Simulation summary

- Ca+Ta co-substituted rocksalt AlN (cation-site fractions: 4.17% Ca, 2.08% Ta), zero stress, one Al$_{45}$Ca$_2$TaN$_{48}$ special quasirandom structure (SQS): r²SCAN+rVV10 (remark: this method missed its lab check) total energy difference with respect to the wurtzite phase 295.5 meV per formula unit